| formula | space group | system | method | remark | result | experimental value |
|---|---|---|---|---|---|---|
| Br3 Li1 Sn1(010) surface | P2₁/m | 6.5 Å slab | PET-OMat-S (machine-learned potential) | - | surface energy per unit area 0.1 J/m2 | - |
| N1 Ni1 O1 Sc1 | Pmmm | neutral H at an interstitial site, 32-atom supercell | LDA | - | average DOS within approximately ±0.4 eV of the Fermi level 0.428 states/eV per atom; net spin magnetic moment per cell 0.048 Bohr magnetons; highest spin moment of any atom 0.947 Bohr magnetons | - |
| Sn1 Ti3 | Cmcm | - | PBEsol+DMFT | - | largest paramagnetic-state d-shell local moment at long times 0.258 Bohr magnetons; maximum instantaneous local moment of a d shell 1.694 Bohr magnetons; m*/m_band 1.301 | - |
| Se1 Zn1(100) surface | Pmmn | 6.0 Å slab | HSE06 | - | calculated min. direct gap 2.889 eV | bulk Se1 Zn1 (F-43m): band gap 2.8 eV (0 K) |
| CaAuBi2 | P4/nmm | - | PBEsol | - | C33 76.70 GPa; C44 14.26 GPa; νH 0.370; polycrystalline longitudinal sound velocity 2.682 km s⁻¹; transverse elastic wave velocity in the polycrystal 1.219 km s⁻¹; Debye temperature from elastic constants 138.3 K | - |
| Ba2 H2 Se1 | P3̄m1 | neutral H self-interstitial, 30-atom supercell, elemental reference states | vdW-DF-C09 | doubtful: it includes the strain energy of another functional's geometry | E_f 1.3 eV | - |
| Li1 O4 P1 Zn1(100) surface | I4̄ | 7.1 Å slab | optB88-vdW | - | valence band maximum below the vacuum level 7.6 eV | - |
| Ag4 Ga5 Zn2(001) surface | C2/m | 12.6 Å slab | PBEsol | - | average DOS within approximately ±0.2 eV of the Fermi level 0.311 states/eV per atom | - |
| Hg2Zn2OF6 | Fd-3m | neutral Hg-on-Zn antisite, 44-atom cell | DD-r²SCANH | - | calculated largest energy gap near the Fermi level 3.732 eV; calculated energy separation between the highest filled and lowest empty states 3.732 eV | - |
| Ir1 Ti4 Zr1(010) surface | C2/m | 6.7 Å slab | HSE12 | - | average DOS within approximately ±0.2 eV of the Fermi level 0.629 states/eV per atom | - |
| Al1 H1 Rb1 Sb1 | R3m | neutral H vacancy, 32-atom supercell | DSH | - | calculated largest energy gap near the Fermi level 1.142 eV; calculated energy separation between the highest filled and lowest empty states 1.142 eV; net spin magnetic moment per cell 1 Bohr magnetons; highest spin moment of any atom 0.205 Bohr magnetons | - |
| Hf1 N6 Nb3 V2 | P3m1 | Pb substitutional on Hf, 1/4 substitution | HSE03 | - | average DOS within approximately ±0.4 eV of the Fermi level 0.252 states/eV per atom | - |
| Ta2TiC3 | Pmmm | neutral Ta-on-Ti antisite, 48-atom cell | vdW-DF3-opt1 | - | average DOS within approximately ±0.4 eV of the Fermi level 0.320 states/eV per atom | - |
| Cs2 Ge1 I4 | I4/mmm | - | HSE06 | - | length of lattice vector a 5.911 Å; unit cell dimension c 19.30 Å; density 4.167 g/cm³; mean nearest-neighbour (NN) spacing 3.246 Å; shortest interatomic distance d_min 2.956 Å | - |
| La1 O4 V1(001) surface | I4₁/a | 8.9 Å slab | r²SCAN+D3(BJ)-ATM | - | surface energy per unit area 0.9 J/m2 | - |
| H1 Se2 Y1 | - | neutral Y vacancy in a sheet, 32-atom supercell | LDA | doubtful | valence band maximum below the vacuum level 5.3 eV | - |
| Ga1 Ni1 Zr1 | P6̄2m | Nb substitutional on Zr, 1/9 substitution | r2SCAN | - | average DOS within approximately ±0.4 eV of the Fermi level 0.447 states/eV per atom | - |
| chalcopyrite CuInS₂ | - | Ga substitutional on In, 10% Ga doping | HSE06 | - | length of lattice vector a 5.531 Å; unit cell dimension c 11.13 Å; average distance from the dopant site to its 4 nearest neighbors 2.311 Å; per-atom volume change ΔV/V0 -1.221 % | - |
| Pd5 Rh1 | P4/mmm | - | OFR2 | - | average DOS within approximately ±0.2 eV of the Fermi level 1.987 states/eV per atom | - |
| Ge7 Sn5 | P3 | As substitutional on Ge (next to 4 Sn), 1/21 substitution | SevenNet-l3i5 (machine-learned potential) | - | ΔE_sub 0.1 eV | - |
| Bi1 Sb1 Se1 Te2 | R3̄m | - | rVV10 | - | Hill shear modulus 20.23 GPa; VRH Young's modulus 50.94 GPa; C11 74.23 GPa; C12 20.17 GPa; C13 23.83 GPa; C33 42.36 GPa | - |
| Hf4InC2Sb | P-6m2 | (11-20) surface, 5.0 Å film | HSE06 | - | work function φ 3.8 eV | - |
| Al2 Mo3 W3 | R32 | - | HISS | - | average DOS within approximately ±0.4 eV of the Fermi level 0.315 states/eV per atom | - |
| Co3 Fe1 Mn2 Pt4 | Amm2 | - | PET-OMat-S (machine-learned potential) | - | highest Γ-point phonon frequency of the simulation cell 286.0 cm-1 | - |